DFT results

- substrate-free Hf0.5Zr0.5O2 film with a thickness of 6 cation layers, cut parallel to the (001) plane of the polar Pca21 crystal, polar axis c, Hf and Zr in alternate planes, 1×2 cell, with 2 × (OH⁻ added on the positive face and H⁺ added on the negative face), doped with 1 Ta for Hf and 1 N for O per 53 Å² cell, dopants in the outermost cation layer at the polarization's positive face: PBEsol on r2SCAN+rVV10 geometries (remark: the same calculation in r2SCAN+rVV10 missed its lab check; includes a lasting rearrangement of the host) E_seg (vs. film center, < 0 favorable) -1.253 eV per Ta